formula, case, method, remark, result
"TiO2(001) (anatase, hydroxylated, terminal OH at 4.7 nm⁻²)", "O atom (in C2H7O3Ti; bonded to C and Ti, and to Ti of the surface) of the adsorbed product of the step O-Ti(OMe)3* + H2O → O-Ti(OH)(OMe)2* + MeOH (earlier: Ti(OMe)4 monomer binds at O-H and loses OMe as MeOH), 0.78 nm⁻² coverage", PBEsol ΔSCF on r2SCAN+rVV10 geometries, not checked against measurements; the real surface's full reconstruction is left out; the product may have lower forms, core-level O 1s binding-energy shift (relative to O bonded to C and Ti in gaseous Ti(OMe)4) 0.28 eV
Ga2O3 in the amorphous state, "O atom (neighbours Ga at 1.85 Å (which has 4 O), Ga at 1.87 Å (4 O), Ga at 1.95 Å (5 O); 3.12 Å from the defect) at an O vacancy (charge 0; the missing O was bonded to 3 Ga; nearest metals Ga at 1.6 Å, Ga at 1.7 Å, Ga at 1.8 Å, Ga at 3.2 Å and Ga at 3.4 Å)", LAK ΔSCF on r2SCAN geometries, not checked against measurements; a learned potential made the glass, "O 1s chemical shift in binding energy, referenced to the average of all O sites in the defect-free film 0.01 eV"
amorphous Ga-Zn mixed oxide with a molar Ga-to-Zn ratio of 1:2, "O atom (neighbours Ga at 1.87 Å (which has 4 O), Ga at 1.95 Å (4 O), Zn at 2.07 Å (4 O), Zn at 2.16 Å (4 O); 2.89 Å from the defect) at an O vacancy (charge +2; the missing O was bonded to 3 Zn; nearest metals Zn at 2.1 Å, Zn at 2.7 Å, Zn at 2.7 Å, Ga at 3.2 Å and Zn at 3.3 Å)", LAK ΔSCF on r2SCAN geometries, "not checked against measurements; a learned potential made the glass; includes a lasting rearrangement of the glass; without the cell's charged background, about 0.2 eV higher per unit of positive charge", "O 1s chemical shift in binding energy, referenced to the average of all O sites in the defect-free film 0.69 eV"
a-Al2O3-coated a-SiO2, O atom (bonded to 1 H at 0.96 Å and 2 Al at 1.80 to 1.88 Å; bonded to the added H; 3.0 Å into the amorphous Al2O3 from the interface) at an O vacancy with added 2 H (charge +4; 2.4 Å into the amorphous Al2O3 from the interface) in a stack, PBEsol ΔSCF on HSE06 geometries, atoms' shifts narrowly missed their lab check; one small model of the interface; includes a wider rearrangement of the stack; an unsure alignment; atoms move off their sites; the passivant doesn't stay bonded at the defect, "O 1s binding energy shift with respect to the same atom without the defect 3.59 eV; initial-state contribution to the O 1s core-level shift relative to the same atom without the defect 3.12 eV; ΔE_B^final(O 1s), screening term only, vs. the same atom without the defect 0.47 eV"